Within r2SCAN+rVV10, Cr₃O₅ in Cmcm, no. 63 is found to have an incompressibility of 206 GPa. Within r2SCAN+rVV10, GaGdIn₆Se₂₀ in P1, no. 1 is found to have an incompressibility of 18 GPa. Within r2SCAN+rVV10, CsLa8Au2Ge2As5Te2 in R-3m is found to have an incompressibility of 63 GPa. Au₄C₆Nb₂Ta₇ in P2/m, no. 10 was studied in PBEsol, where its incompressibility equals 241 GPa. NaTlF4 in P63mc was studied in r2SCAN+rVV10, where its incompressibility equals 58 GPa. Mg3ZnO4 in R-3m was studied in r2SCAN+rVV10, where its incompressibility equals 176 GPa. GaMn₄S₄Se₄ in F4̄3m, no. 216 was studied in r2SCAN+rVV10, where its incompressibility equals 64 GPa. orthorhombic lead magnesium tungstate was studied in r2SCAN+rVV10, where its incompressibility equals 108 GPa. RbHf2Ti2N5 in R-3m was studied in r²SCAN, where its incompressibility equals 182 GPa. Within r²SCAN, AlCo₂Te in I4/mmm, no. 139 is found to have an incompressibility of 45 GPa. Within r²SCAN, YCu3O4 in Pm-3n is found to have an incompressibility of 178 GPa. Na2NbSbO6 in R-3 was studied in r²SCAN, where its incompressibility equals 87 GPa.